Calculated properties

[G0W0@r2SCAN, with spin-orbit coupling where it matters, averaged at 300 K, over all directions] NaSc2PS2 (P-3m1, #164): mean effective mass of conduction electrons from one-shot GW = 0.48 m_e